- In2B2PAs3(010) surface (space group Cm), 9.3 Å slab: DFT (PBEsol) ionization potential 4.4 eV
- ScYRb2S4(11-20) surface (space group P-3m1), 5.9 Å slab: DFT (r2SCAN) ionization potential 4.3 eV